SmCo2Ge2 [I4/mmm]; r²SCAN; Curie Weiss temperature without 4f moments: -257 K
SmMn(SeO3)2Cl [P-1]; r2SCAN+U; Curie Weiss temperature without 4f moments: 3.4 K
Tm2CuB4O10 [P21/c]; r2SCAN+U; Curie Weiss temperature without 4f moments: 0.82 K
pyrochlore Ho2Ru2O7; r²SCAN; Curie Weiss temperature without 4f moments: -438 K
BaNd2CuO5 [P4/mbm]; r2SCAN+U; Curie Weiss temperature without 4f moments: 4.1 K
Nd2Fe2Si2C [C2/m]; r²SCAN (remark: With all its spins parallel, the crystal lies 72 meV per spin above this order in r2SCAN, which is far less than in the model. So its spins don't follow the model, and none of these values can be relied on); Curie Weiss temperature without 4f moments: -895 K
BaPr2CuO5 [P4/mbm]; r2SCAN+U; Curie Weiss temperature without 4f moments: 4.6 K